First-principles data

At the r2SCAN level, the (001) surface of GdMnO3 in Pnma (10.6 Å film) (remark: not the ground state) shows a work function of 4.22 eV.
At the PBEsol level, neutral v_Ga (site 1 of 3) in InGa3Al3N7 in R3m (42-atom cell, from the pure elements) shows a formation energy of 7.26 eV.
According to HSE06, FeCo2Pt in P4/mmm has a density of states within about 0.4 eV of the Fermi level of 0.310 states/eV per atom, a spin polarisation near the Fermi level of -51.48 % and a largest spin moment on one atom of 3.414 μB.
At the SCAN level, a (110)-oriented surface of antifluorite Li2O (14.6 Å film) (remark: doubtful: it includes the strain energy of another functional's geometry) shows a surface energy of 1.11 J/m².
At the EAM (force field) level, Fe3Co8Ni2 in C2/m shows a volume of 11.2 Å³ per atom.
At the HSE06 level, neutral Rh_Ca in Ca2RhZn3 in R-3m (24-atom cell) shows a density of states within about 0.4 eV of the Fermi level of 0.375 states/eV per atom.
According to SevenNet-0 (machine-learned potential), SrPt2In2 in P2_1/m has a formation energy of -0.70 eV per atom.
At the HSE06 level, the (100) surface of LaNi2GeN in Cmcm (5.5 Å film) shows a work function of 3.85 eV.
According to r2SCAN, a (001)-oriented surface of TaRh2 in Cmcm (9.7 Å film) has a surface energy of 2.67 J/m².
According to PET-OMat-S (machine-learned potential), Cu3AgTiTe4 in I222 has a transverse speed of sound in a polycrystal of 1.855 km/s and an elastic Debye temperature of 210.0 K.
At the MN15-L level, Y3Fe4Si4 in I-42m shows a density of states within about 0.4 eV of the Fermi level of 0.783 states/eV per atom.
According to PBEsol, NiAgCu4 in P-3m1 has a magnetic moment of 0.04 μB per atom.